First-principles data

Bi1 La1 Te3 (Cmcm, no. 63); MACE-MPA-0 (machine-learned potential); softest optical mode frequency at q = 0 (negative if unstable): -40.88 cm⁻¹
HfGeSi4N8 (Pm); SevenNet-l3i5+D3(BJ) (machine-learned potential); G_Hill: 49.48 GPa; Hill Young's modulus EH: 136.2 GPa; νH: 0.376; aggregate compressional wave velocity VP: 7.223 km/s; vt (polycrystal): 3.216 km/s; Debye temperature from elastic constants: 474.7 K
PbBi2ZrO6 (R3), R3 order with 20% unlike pairs; LDA; ΔHf: -2.09 eV/atom
In3AsSb2 (Imm2), +1.5% biaxial strain in the (001) plane; PET-OMAD-S (machine-learned potential); strain energy: 2.549 meV/atom; average in-plane normal stress (+ tensile, − compressive): 0.821 GPa